Formula & Space group & Case & Method & Remark & Result \\
\hline
ZrHfO$_{4}$ & Pc, #7 & La atom occupying a Hf lattice site paired with a N atom occupying an O lattice site, ordered alloy, lowest-energy configuration for each charge state & DD-r2SCAN & not checked against measurements & relaxation volume (charge state +2, electron reservoir at the VBM) 17.0 Å3; relaxation volume (charge state +2, electron reservoir at the CBM) 21.4 Å3; biaxial strain coefficient of the formation energy ((001) plane, tensile strain positive) in charge state +2, Fermi energy at the valence-band maximum -391 meV/%; slope of defect formation energy vs. tensile strain, uniaxial stress along [100], charge +2, Fermi level at the valence band edge -171 meV/% \\
cubic WN & Pm-3m, #221 & Fe atom occupying a W lattice site, chemical-potential range limited by precipitation of the pure elements or by vacancies forming spontaneously, without other compounds as competing phases & r²SCAN & not checked against measurements & Fe impurity formation energy in the W-rich limit, referenced to bulk Fe 1.72 eV; Fe impurity formation energy in the N-rich limit, referenced to bulk Fe 0.76 eV \\
In-Ga-Zn oxide (amorphous, 4:1:1 metal atomic ratio) & - & O atom (bonded to 3 In; 2.96 Å from the defect) at an O vacancy holding one H (charge +1; as H on metal; the missing O was bonded to 2 In and 1 Ga; nearest metals Ga at 1.7 Å, In at 2.4 Å, In at 2.6 Å, In at 3.3 Å and In at 3.6 Å) & LAK on r2SCAN geometries & such values missed their lab check; a learned potential made the glass & NQCC C_Q for ¹⁷O 4.49 MHz \\
GaN & - & B atom occupying a Ga lattice site paired with a P atom occupying a N lattice site, charge 0, Cs symmetry, local vibrational mode: the 2nd highest of 7 & r²SCAN & may lie within the host's longitudinal optical band & proportion of the vibrational mode's kinetic energy localised on the boron of the defect 0.32; fractional contribution to the kinetic energy of the mode from one nitrogen atom located 1.65 Å from the defect boron 0.18; fractional contribution to the mode's kinetic energy from the larger contributor of 2 nitrogen atoms 1.64 Å from the defect's boron 0.06; KE(N)/KE(mode) for N at 1.64 Å from defect B (lower ratio of 2 such atoms) 0.06; tilt of the defect B atom's oscillation direction away from the c-axis 88 ° \\
amorphous In-Ga oxide (In:Ga = 1:1) & - & In atom (bonded to 4 O; 3.57 Å from the defect) at an O vacancy with one H 2.5 Å away (charge -1; as H on metal; the missing O was bonded to 3 In; the metals nearest to the vacant site are In at 1.6 Å, In at 1.9 Å, In at 2.2 Å, Ga at 3.2 Å and In at 3.5 Å) & r²SCAN & not checked against measurements; a learned potential made the glass; metals trap two of the electrons, and in HSE06 such forms are almost never as stable as charge +1; without the cell's charged background, about 0.2 eV higher per unit of positive charge; with the core hole its sign may differ & initial-state ΔBE(In 1s) vs. the In mean in the defect-free film -0.47 eV; initial-state indium 1s core-electron binding energy minus that of the same atom without the defect 0.02 eV \\
rutile SnO2 & P42/mnm & Ga on Sn's site next to Sb on Sn's site, in its lowest form at each charge & HSEsol & the pair may not be bound; not checked against measurements & relaxation volume (charge state +2, electron reservoir at the VBM) -4.6 Å3; relaxation volume (charge state +2, electron reservoir at the CBM) 12.5 Å3 \\
HfSiO4 & I41/amd & La on Hf's site next to a vacancy of O, charge 0, spin 1/2, about Cs symmetry, nucleus: O with 1 Si at 1.64 Å and 2 Hf at 2.11 to 2.32 Å, 3.29 Å from the atom with the most spin, mean of 2 alike & PBEsol on HSE06 geometries & this charge is never the stable one & ¹⁷O A$_{iso}$ -4.26 MHz; electron–nuclear dipolar coupling constant T for ¹⁷O (A∥ = A$_{iso}$ + 2T) -1.90 MHz; local spin population from Voronoi analysis 0.023 electrons \\
compacted amorphous SiO$_{2}$ & - & reaction Si-O + NH3 → Si-NH2 + H-O of one molecule with one Si-O bond, attack on the Si of an SiO4 unit at one 1.64 Å bond chosen for a low saddle point, leaving O shared by 2 Si with a bridging angle of 122° & transition-state theory on r2SCAN+rVV10 & not checked against measurements; the glass is a bond-switching model; may be several orders of magnitude too high; no tunnelling or back reaction & log10(k/s⁻¹) at 25 °C, with the molecule already next to the bond -0.8; base-10 logarithm of the per-bond reaction rate in s⁻¹ under equilibrium with the gas phase (p = 1 bar, T = 25 °C) -4.0 \\
SiBr2I adsorbed on Sc/Si-terminated ScSi(010) (axes c < a < b) & - & - & rev-vdW-DF2 & this method missed its lab check; some starts fell apart, so it may be short-lived & formation energy referenced to gas-phase HBr, SiH$_{4}$, HI and H$_{2}$ -5.03 eV \\
hexagonal WC & P-6m2, #187 & free-standing (0001) slab, 1.28 nm thick,, 9 atomic planes, W termination on each side, ordered H adsorption on the top surface at 6.8 atoms nm⁻² & r²SCAN & this method missed its lab check on elements' work functions & (Φ$_{top}$ + Φ$_{bottom}$)/2 4.69 eV \\
GeSe$_{2}$ glass & - & one He atom, deepest energy well in a single cell, centered 3.28 Å from the closest atom of the undisturbed matrix, with a closest contact of 3.29 Å between He and Se & PBE0-D3(BJ) on r2SCAN+rVV10 geometries & not checked against measurements; a learned potential made the glass & insertion energy (from the gas phase, negative when bound) -0.03 eV \\
a 5-layer stack of InSe in AbbA BccB CaaC AbbA CaaC stacking & - & sites lettered from the bottom, anions in capitals & HSE06-D3(BJ) on r2SCAN+rVV10 geometries & not checked against measurements & potential step (top vacuum minus bottom vacuum) 1.8 mV; out-of-plane dipole moment per unit area P_2D (positive upward) 0.016 pC/m \\
S diffusion along the coincidence interface of Cu(111) with β-Si3N4(0001) & - & matched at 9:1 surface cells, rotated by 0°, Si3N4 strained by -0.3% and -0.3% & GGA-PBEsol & the same calculation in r2SCAN missed its lab check; an idealized interface & energy difference between the substitutional S–vacancy pair on Cu sites and the most stable state of S there 0.29 eV; E(S interstitial or interstitialcy) − E(most stable S state there) 0.40 eV \\
NO(ads) on Rh(100) & - & - & rev-vdW-DF2 & - & shortest interfacial N–Rh bond, adsorbate N to surface Rh 1.94 angstrom; internal N-O bond length of the adsorbate 1.19 angstrom \\
decomposition of Co(CH$_{2}$CHCH$_{2}$)(CO)$_{3}$* to Co(CH$_{2}$CHCH$_{2}$)(CO)$_{2}$* + CO* on N(CH$_{3}$)$_{2}$-covered Co/Si-terminated CoSi(100) at 2.6 N(CH$_{3}$)$_{2}$/nm² & - & cell cross-section 1.56 nm^2 & r2SCAN+rVV10//rev-vdW-DF2 & the same calculation in rev-vdW-DF2 missed its lab check on clean surfaces' barriers; the slab's lower magnetic state isn't used & TS energy vs. gas-phase reactant -1.64 eV \\
alpha-Al$_{2}$O$_{3}$ & R-3c, #167 & C atom occupying an Al lattice site paired with a Ca atom occupying an Al lattice site, charge +1, spin 1/2, about C1 symmetry, nucleus: Al with 6 O at 1.84 to 1.97 Å, 3.85 Å from the atom with the most spin & HSE & a lower, rearranged state exists; the sign means little, as η is near 1 & ²⁷Al quadrupolar coupling constant 2.00 MHz; η$_{Q}$ 0.91 \\
uncovered (0001) face of ruthenium & - & band of the C-C stretch of CH bonded to two C and Ru (mixed with the bend of CH bonded to two C and two Ru; the 4th highest in wavenumber of 4 such; one mode per cell) at the reacting site after the step RuCp2 → C10H9Ru* + H* (RuCp2 dissociates at a C-H bond of a ring), supercell cross-section 1.0 nm² & rev-vdW-DF2 & such values missed their lab check in r2SCAN+rVV10; the product may have lower forms & harm. freq. 1048 1/cm \\
triclinic Ge$_{4}$SeS$_{3}$ & P-1, #2 & Li atom occupying a Ge lattice site, ordered compound, not a random alloy, Wyckoff site 2i, 3 × S at d$_{avg}$ = 2.44 Å & HSE & - & shortest Li–S bond length, q = -1 2.40 angstrom; off-center displacement of Li (charge state -1) 0.29 angstrom \\
amorphous In-Ga-Zn oxide (In:Ga:Zn = 1:1:4) & - & Zn atom (with a share of the trapped electrons; neighbours O at 1.97, 2.09 and 2.11 Å; nearest metal Zn at 2.42 Å; 1.53 Å from the defect) at an O vacancy with one H 4.2 Å away (charge -1; as H on metal; the missing O was bonded to 4 Zn; the metals nearest to the vacant site are Zn at 1.5 Å, Zn at 1.7 Å, In at 2.1 Å, Zn at 2.7 Å and Zn at 3.3 Å) & HSE06 on r2SCAN geometries & such values missed their lab check; a learned potential made the glass; it may ionize in a larger cell; metals trap two of the electrons, and in HSE06 such forms are almost never as stable as charge +1 & ⁶⁷Zn quadrupolar coupling constant C_Q 14.1 MHz; asymmetry parameter η of the electric field gradient tensor 0.65 \\
aqueous Hf–N bond cleavage by H2O in Hf(OH)$_{3}$-NHHf(OH)$_{3}$ (oxidized Hf nitride surface cluster) & - & hydrolytic cleavage in neat water with 3 additional explicit waters & PBE0-D3(BJ)/SMD//B3LYP-D4 & this method missed its lab check; the metal has fewer neighbors than in many solids, so may react far more easily than its film; the metal may hold too few waters; ωB97M-V's barriers on metals are below measured ones; forms with a further bridge, which can be much lower, were left out & Gibbs free energy barrier at 25 °C (largest rise from the reactants or any preceding minimum) 61.7 kJ mol⁻¹; per-bond log10 TST rate (rate in s⁻¹) in water alone at T = 25 °C 2.0 \\
the reaction W(CO)4* → W(CO)3* + CO* on W(110) & - & - & rev-vdW-DF2 & this method puts whole depositions too far uphill; a ligand is bound by another atom than usual & reaction energy with each species adsorbed separately -0.18 eV \\
amorphous oxide of In and Ga in the atomic ratio 3:1 & - & Ga atom (bonded to 5 O; to 6 O without the defect; 2.16 Å from the defect) at an O vacancy holding two H (charge 0; as two H on metals; the missing O was bonded to 3 In and 1 Ga; nearest metals In at 2.1 Å, Ga at 2.2 Å, In at 2.3 Å, In at 2.4 Å and In at 3.3 Å) & HSE06 on r2SCAN geometries & such values missed their lab check; a learned potential made the glass & nuclear quadrupole coupling constant C_Q of ⁷¹Ga -17.1 MHz \\
zinc-blende SiGe & F-43m & Pd on Si's site, an ordered alloy, charge -1, spin 1/2, about C1 symmetry, nucleus: Ge with 3 Si at 2.36 to 2.40 Å and 1 Pd at 2.39 Å, 2.39 Å from the atom with the most spin & DD-PBE0 on HSE06 geometries & not the lowest state that a search found; the ground state is unsure; sensitive to the k-mesh & local spin population from Voronoi analysis 0.090 electrons \\
the reaction Zn(C2H5)2* → Zn(C2H5)* + C2H5* on Mo(110) precovered with 8.0 Cl per nm² & - & 1.12 nm² cell & rev-vdW-DF2 & the saddle has no imaginary mode on a rigid slab; the layer rearranges into a higher form than its reference, and a lower one may exist & length of the breaking Zn-C bond in the transition state 3.01 angstrom; Bader charge on the adsorbate in the transition state (net) -0.28 e; ΔE$_{ZPE}$‡ for the forward reaction 0.00 eV \\
a-Si$_{3}$N$_{4}$ surface model with 4.3 NH$_{2}$ sites and 4.3 NH sites per nm² & - & etch step (*N)SiF3 + HF(g) + HF(g) → *NH + HF(g) + SiF4(g) (HF breaking the last Si-N back bond, with a second HF as the proton's relay; once the site has reacted with 2 HF; the site also has a dative bond to *NH2), reacting Si initially bonded to three F (1.61, 1.61, 1.63 Å) and two N (1.73, 2.15 Å), breaking the 1.73 Å bond, cell area 1.16 nm² & r2SCAN+rVV10 & not checked against measurements; its edge-sharing tetrahedra may be unusually reactive; one patch of a glass that a learned potential made; one site of one small amorphous model; the by-product is still bonded; the surface is metastable, as it has a lower form & reaction energy before product desorption (relative to isolated reactants) -1.54 eV; desorption energy E$_{des}$ of both gas-phase products 1.05 eV \\
m-HfO$_{2}$ & - & Ni interstitial, total magnetic moment 1 μB for q = -1 and 0 μB for q = -2 & r²SCAN & one charge is never the lowest (negative U) & ΔQ (-1/-2) 6.49 amu^½ Å; maximum atomic displacement between charge states -1 and -2 0.74 angstrom \\
AlN(0001), with three F for every four top Al atoms & - & F atom (bonded to 2 Al of the surface) of reacted CF2 (split into C (on Al and N) and 2 × F (on Al)), coverage 1.00 per nm² & HSE06 ΔSCF on r2SCAN+rVV10 geometries & not checked against measurements; the slab has an unscreened polarization field; other products may be lower & F 1s core-level shift (CLS) from the line of F bound to C in gas-phase CF$_{2}$ -1.55 eV \\
tetragonal (P42/nmc) ZrO2 with Ce on 12.5% of the cation sites, with the dopants filling adjacent cation planes in turn, normal to the polar phase's a axis & - & stress-free, Zr28Ce4O64 cell & r²SCAN & not checked against measurements & mean optical dielectric constant 5.32 \\
amorphous oxide of In and Ga in the atomic ratio 1:2 & - & Ga atom (bonded to 5 O; 2.55 Å from the defect) at an O vacancy holding two H (charge +2; as one H on metal and a hydroxyl; the missing O was bonded to 3 Ga; nearest metals Ga at 2.0 Å, Ga at 2.1 Å, Ga at 2.3 Å, Ga at 2.8 Å and Ga at 3.1 Å) & r²SCAN & not checked against measurements; a learned potential made the glass; without the cell's charged background, about 0.2 eV higher per unit of positive charge; with the core hole its sign may differ & initial-state ΔBE(Ga 1s) vs. the Ga mean in the defect-free film 0.32 eV; initial-state gallium 1s core-electron binding energy minus that of the same atom without the defect 0.21 eV \\
ligand-exchange equilibrium [TaO(H$_{3}$SiO$_{4}$)(OH)$_{3}$(H$_{2}$O)]⁻ + H$_{4}$SiO$_{4}$ ⇌ [Ta(H$_{3}$SiO$_{4}$)$_{2}$(OH)$_{4}$]⁻ + H$_{2}$O in water & - & ligand, in any protonation state: silicate & PBE0-D3(BJ)/SMD//B3LYP-D4 with 12 explicit outer waters & not checked against measurements, and ωB97M-V/SMD's mean absolute error on binding constants is 2.5 log units & decadic logarithm of K$_{eq}$ at 25 °C 5.0 \\
amorphous oxide of Ga and Zn in the atomic ratio 2:1 & - & O atom (of a hydroxyl; neighbours Ga at 1.90 Å (which has 3 O), Zn at 1.95 Å (4 O); H at 0.988 Å; 0.99 Å from the defect) at interstitial H (charge -1; as a hydroxyl; nearest metals Ga at 2.3 Å, Zn at 2.5 Å, Ga at 2.7 Å, Zn at 2.8 Å and Ga at 2.9 Å) & LAK ΔSCF on r2SCAN geometries & a learned potential made the glass; metals trap two of the electrons; without the cell's charged background, about 0.2 eV higher per unit of positive charge & core-electron binding energy shift ΔCEBE of O 1s from the O mean in the defect-free film 0.60 eV \\
RhCl(PF3)2 + SiH2I2 → RhI(PF3)2 + SiH2ClI ligand-exchange transition state in the gas phase & - & reaction path with spin multiplicity 1 & ωB97X-D3(BJ) & - & magnitude of the imaginary vibrational frequency 78 1/cm; total Hirshfeld charge of the reactant 1 fragment 0.05 e \\